DFT results

We ran DFT (PBEsol) on InGa₂Al₃N₆ (Cm) and found that its theoretical electronic band gap is 2.42 eV.